C22H16N2O8 (P-1) / r2SCAN+rVV10 / closest H–O contact distance: 1.06 angstrom / closest H–N contact distance: 1.07 angstrom / closest C–H contact distance: 1.08 angstrom / closest C–O contact distance: 1.23 angstrom / closest C–C contact distance: 1.35 angstrom
Ag2AlSn (P4/mmm) / r2SCAN / closest Ag–Al contact distance: 2.77 angstrom / closest Sn–Sn contact distance: 3.00 angstrom
monoclinic YRhZn₁₁ (C2/m, #12) / r2SCAN / closest Rh–Zn contact distance: 2.54 angstrom / closest Zn–Zn contact distance: 2.54 angstrom / closest Y–Zn contact distance: 3.11 angstrom
rhombohedral Li₄Ho₃TmS₈ (R-3m, #166) / r2SCAN / closest Tm–S contact distance: 2.70 angstrom / closest Ho–S contact distance: 2.71 angstrom / closest Li–S contact distance: 2.72 angstrom
tetragonal TiTa₂Sn (P4/mmm, #123) / r2SCAN / closest Ta–Ta contact distance: 2.83 angstrom / closest Ti–Sn contact distance: 2.83 angstrom
La5Rh2Au5 (C2/m) / r2SCAN / closest Rh–Au contact distance: 2.74 angstrom / closest La–Rh contact distance: 2.86 angstrom / closest La–Au contact distance: 3.05 angstrom / closest Au–Au contact distance: 3.15 angstrom
tetragonal La₆Co₁₃Sn (I4/mcm, #140) / r2SCAN / closest Co–Co contact distance: 2.36 angstrom / closest La–Co contact distance: 3.04 angstrom / closest La–Sn contact distance: 3.40 angstrom
orthorhombic Cu₃ZrS₄ (Amm2, #38) / r2SCAN / closest Cu–S contact distance: 2.24 angstrom / closest Zr–S contact distance: 2.51 angstrom